Simulation summary

Task: estimate the HSE06 result for the (010) ordered Mg0.5Hg0.5S surface [Pmc21, #26] (14.0 Å thick).
Answer: calculated band gap 2.44 eV

Task: estimate the vdW-DF2 result for the (110) CrSnAgSe3 surface [Cmcm, #63] (10.8 Å thick).
Answer: calculated band gap 0.00 eV

Task: estimate the HISS+SOC result for the (100) Cs5HBr4 surface [I4/mmm, #139] (10.1 Å thick).
Answer: calculated band gap 3.57 eV

Q: What does r2SCAN give for AlZn2CaSi [I-4m2, #119]?
A: The calculated band gap is 0.00 eV.